DFT results

At the r2SCAN+rVV10 on rescaled rev-vdW-DF2 geometries level, subsurface O_i in ZrSi2(021) (Si termination) (axes c < a < b, the most weakly bound atom of an adsorbed layer of 4.9 O atoms/nm² (3 per cell), with the others left on the surface, most stable site 2.58 to 5.16 Å deep) (remark: the same calculation in rev-vdW-DF2 missed its lab check on pure metals) shows an energy referenced to oxygen adsorbed on the surface of 1.79 eV.
At the BEEF-vdW on rescaled rev-vdW-DF2 geometries level, subsurface interstitial O under the Rh(111) surface (the most weakly bound atom of an adsorbed layer of 14.2 O atoms/nm² (8 per cell), with the others left on the surface, most stable site 2.15 to 4.3 Å deep) (remark: the same calculation in rev-vdW-DF2 missed its lab check on pure metals) shows an energy referenced to oxygen adsorbed on the surface of 1.72 eV.
At the r2SCAN+rVV10 on rescaled rev-vdW-DF2 geometries level, subsurface interstitial O under the TiN(100) surface (the most weakly bound atom of an adsorbed layer of 5.6 O atoms/nm² (4 per cell), with the others left on the surface, most stable site 2.15 to 4.3 Å deep) (remark: the same calculation in rev-vdW-DF2 missed its lab check on pure metals; metastable, as a structure with a displaced host atom lies over 1 eV lower; reference state: metastable, as a structure with a displaced host atom lies lower) shows an energy referenced to oxygen adsorbed on the surface of 3.45 eV.
At the r2SCAN+rVV10 on rescaled rev-vdW-DF2 geometries level, subsurface interstitial O under the Si-terminated tetragonal MoSi2(112) surface (the most weakly bound atom of an adsorbed layer of 9.7 O atoms/nm² (8 per cell), with the others left on the surface, most stable site 2.15 to 4.3 Å deep) (remark: the same calculation in rev-vdW-DF2 missed its lab check on pure metals; the layer reconstructs the surface, and other reconstructions may be lower; reference state: metastable, as a structure with another adatom moved lies lower) shows an energy referenced to oxygen adsorbed on the surface of 4.04 eV.
According to r2SCAN+rVV10 on rescaled rev-vdW-DF2 geometries, subsurface O_i in IrSi(011) (Si termination) (axis convention b < a < c, 10.2 O atoms per nm² (8 per cell), most weakly bound atom in the most stable subsurface site at 2.15–4.3 Å, other atoms of the layer left on the surface) (remark: the same calculation in rev-vdW-DF2 missed its lab check on pure metals; the layer reconstructs the surface, and other reconstructions may be lower) has an energy referenced to oxygen adsorbed on the surface of 3.27 eV.
According to rev-vdW-DF2, subsurface O_i in PtSi(011) (Si termination) (lattice axes b < a < c, O coverage 5.1 nm⁻² (4 atoms per cell), most weakly bound adatom in its most stable site up to 2.37 Å deep, other adatoms remaining on the surface) (remark: this method missed its lab check on pure metals; the layer reconstructs the surface, and other reconstructions may be lower; a whole plane shifted sideways, so it may depend on the slab's size; metastable, as a structure with a displaced host atom lies over 1 eV lower) has an energy referenced to oxygen adsorbed on the surface of 2.82 eV.